{"compound": "interfacial O-vacancy–NH complex at the monoclinic HfO2(001)/amorphous SiO2 interface", "system": "z = 0.7 Å into m-HfO2, with z = 0 at interface 1", "method": "TASK", "remark": "one site in one model; a metastable level in HSE06; the same calculation in HSE06 missed its lab check", "transition level above valence band of monoclinic HfO2 (+2/+1) [eV]": 1.50, "transition level above valence band of monoclinic HfO2 (+1/0) [eV]": 1.48, "transition level above valence band of monoclinic HfO2 (0/-1) [eV]": 4.49}